When MoTa (P4/nmm, no. 129) is calculated with r2SCAN+rVV10, the mean density of states in a window of roughly ±0.4 eV centred on E$_F$ is 0.684 states/eV per atom.
We ran DFT-LDA on ZrI3 (P-31m) and found that its theoretical widest gap in the density of states around E$_F$ is 0.380 eV and its theoretical E$_{LUMO}$ − E$_{HOMO}$ is 0.000 eV.
When a neutral missing Zr atom (v$_{Zr}$) (next to 2 Mg, 4 Sc and 6 Zr) in Zr$_2$ScMg (Pmm2, no. 25) (32-atom supercell, referenced to the pure elements) is calculated with DFT (r2SCAN), the E$_{form}$ is 2.4 eV.
When a neutral P-on-Al antisite (P$_{Al}$) (next to 1 As and 3 P) in Al$_3$Ga$_3$P$_5$As (P2, no. 3) (supercell of 24 atoms) is calculated with DFT (r2SCAN), the theoretical E$_{LUMO}$ − E$_{HOMO}$ is 0.000 eV.
We ran RS-DDH on Si substituting for C in SnC2O4 (C2/c) (1 in 12) and found that its theoretical widest gap in the density of states around E$_F$ is 4.197 eV and its theoretical E$_{LUMO}$ − E$_{HOMO}$ is 4.197 eV.
We ran hybrid DFT (HSE06) on a neutral H interstitial in V4SbSe8 (I-4m2) (26-atom cell) and found that its M$_{tot}$ per cell is 9.369 μ_B and its largest single-site spin moment (m$_{max}$) is 1.757 μ_B.
When the (10-10) surface of NaLuO2 (R-3m) (9.5 Å film) is calculated with hybrid DFT (HSE06), the theoretical smallest valence-to-conduction band gap at the same k-point is 1.513 eV.
We ran rVV10 on a 2D sheet of AgHS (Aem2, no. 39) (1 layer thick) and found that its electron effective mass is 0.47 m0.
We ran hybrid DFT (HSE06) on the (001) facet of ZnCu$_4$Ni$_4$ (I4/mmm, no. 139) (film 5.3 angstroms in thickness) and found that its theoretical band gap is 0.0 eV.
We ran DFT (r2SCAN) on the (001) surface of Ba3GeO (Pnma) (3.7 Å film) and found that its γ$_{surf}$ is 0.5 J m-2.
We ran r2SCAN+rVV10 on a neutral Fe-on-Co antisite in LaFeCoB2 (I-4m2) (25-atom cell, from the pure elements) and found that its E$_{form}$ is 0.8 eV.
When the (010) facet of ordered ZnSe$_{0.2}$Te$_{0.8}$ (Cm, no. 8) (film 4.2 angstroms in thickness) is calculated with hybrid DFT (HSE06), the E$_{vac}$ − E$_{VBM}$ is 6.0 eV.
When Cl incorporated on the S sublattice (Cl$_{S}$) (site 2 of 3) in Zn$_6$S$_3$Se$_2$Te (Cm, no. 8) (1/9 substitution) is calculated with OFR2 (remark: doubtful: it includes the strain energy of another functional's geometry), the substitution energy E$_{sub}$ is 1.6 eV.
When AlTa$_2$TiC$_2$ (P6$_3$/mmc, no. 194) is calculated with hybrid DFT (HSE06), the mean density of states in a window of roughly ±0.4 eV centred on E$_F$ is 0.233 states/eV per atom.
We ran AM05 on P incorporated on the Ge sublattice (P$_{Ge}$) in ordered Ge$_{0.125}$Si$_{0.875}$ (Pmn2$_1$, no. 31) (1/4 substitution) and found that its theoretical widest gap in the density of states around E$_F$ is 0.395 eV and its theoretical E$_{LUMO}$ − E$_{HOMO}$ is 0.000 eV.
We ran r2SCAN+rVV10 on neutral interstitial Mg (Mg$_{i}$) in Zn$_2$Sn$_3$MgO$_6$ (Pmm2, no. 25) (24-atom supercell, referenced to the pure elements) (remark: doubtful: it includes the strain energy of another functional's geometry) and found that its E$_{form}$ is -0.3 eV.
When Ga$_2$SiS (I$\bar{4}$2d, no. 122) is calculated with DFT (r2SCAN), the unit-cell edge length a is 5.536 Å and the unit-cell parameter c is 11.24 Å.
When the (100) facet of CuAgCs$_2$Br$_6$ (I4/mmm, no. 139) (film 3.7 angstroms in thickness) is calculated with DFT (r2SCAN), the γ$_{surf}$ is 0.2 J m-2.
We ran hybrid DFT (HSE06) on Ga$_2$In$_2$N$_3$As (R3m, no. 160) and found that its mean density of states in a window of roughly ±0.4 eV centred on E$_F$ is 0.053 states/eV per atom.
We ran hybrid DFT (HSE06) on Pt incorporated on the Cr sublattice (Pt$_{Cr}$) in rock-salt CrN (Fm$\bar{3}$m, no. 225) (1/16 substitution) (remark: not the ground state) and found that its substitution energy E$_{sub}$ is 4.2 eV.
We ran revM06 on Al$_2$CaO$_4$ (P2$_1$/m, no. 11) and found that its theoretical widest gap in the density of states around E$_F$ is 8.631 eV and its theoretical E$_{LUMO}$ − E$_{HOMO}$ is 8.631 eV.
We ran optB88-vdW on the (100) facet of RuZr$_5$ (C2/m, no. 12) (film 15.4 angstroms in thickness) and found that its WF is 3.0 eV.
When Ni$_2$CoFe$_5$ (P1, no. 1) (two solute atoms near each other) is calculated with EAM (force field), the binding energy E$_b$ of the defect pair (negative for attraction) is -0.006 eV.
We ran r2SCAN+D3(BJ) on Ge incorporated on the In sublattice (Ge$_{In}$) (site 5 of 5) in SnIn$_5$Sb$_3$Te (P1, no. 1) (1/15 substitution) and found that its substitution energy E$_{sub}$ is 1.4 eV.
When the (110) surface of YPtGa4 (Cmcm) (12.2 Å film) is calculated with PET-MAD-S 1.6 (machine-learned potential), the γ$_{surf}$ is 1.2 J m-2.
We ran vdW-DF2 on Mn incorporated on the Ni sublattice (Mn$_{Ni}$) (site 1 of 4) in Ni$_4$Ti$_4$Ge$_3$Si$_5$ (Pm, no. 6) (1/8 substitution) (remark: doubtful: it includes the strain energy of another functional's geometry) and found that its substitution energy E$_{sub}$ is 0.5 eV.
When In$_8$CuAgNi$_2$ (P422, no. 89) is calculated with DFT (PBEsol), the mean density of states in a window of roughly ±0.4 eV centred on E$_F$ is 0.441 states/eV per atom.
When a neutral Ir-on-Al antisite in Mg2IrAl3 (P63/mmc) (36-atom cell, from the pure elements) is calculated with LAK (remark: doubtful: it includes the strain energy of another functional's geometry), the E$_{form}$ is -1.0 eV.
We ran hybrid DFT (HSE06) on W incorporated on the Sb sublattice (W$_{Sb}$) in Sb$_2$Se$_2$Te (R$\bar{3}$m, no. 166) (1/14 substitution) (remark: doubtful: it includes the strain energy of another functional's geometry) and found that its substitution energy E$_{sub}$ is 0.9 eV.
We ran vdW-DF-cx+U+SOC on Nb incorporated on the Zn sublattice (Nb$_{Zn}$) in ZnO (1/18 substitution) (remark: doubtful: the moment doesn't fit the electron count, so bands are partly filled on this k-mesh) and found that its M$_{tot}$ per cell is 1.885 μ_B, its largest single-site spin moment (m$_{max}$) is 1.307 μ_B and its highest atom-resolved orbital moment m$_L$ in absolute value is 0.084 μ_B.
We ran DFT-LDA on the (100) surface of In4GaP4As (Imm2) (4.1 Å film) (remark: doubtful: it includes the strain energy of another functional's geometry) and found that its γ$_{surf}$ is 0.6 J m-2.
When a neutral As-on-Mg antisite in CsMg2Zn2As3 (P-4m2) (32-atom cell) is calculated with DFT (r2SCAN), the M$_{tot}$ per cell is 0.987 μ_B and the largest single-site spin moment (m$_{max}$) is 0.281 μ_B.